Computed values

constrained RPA (on r²SCAN's bands without spin) predicts that alpha-molybdenum trichloride has a cRPA Hund's coupling J for the frontier d bands of 0.31 eV, an interionic electron-transfer cost normalised to the hopping-induced spread of the orbitals of 2.79, a cRPA U/W ratio of the frontier d bands of 2.74 and a Hubbard parameter U of the frontier d bands in the constrained random-phase approximation of 3.4 eV.